Simulation summary

| compound | case | functional | remark | (+1/0) charge transition level above the VBM of amorphous ZrO2 [eV] |
|---|---|---|---|---|
| vacant O site near the boundary between non-crystalline ZrO2 and non-crystalline Al2O3 | 1.9 Å into the amorphous Al2O3 from interface 1, at a site bonded to 3 Al | TASK | one site in one model; a metastable level in HSE06; includes a wider rearrangement of the stack; not converged with the cell's size; the same calculation in HSE06 missed its lab check | 3.31 |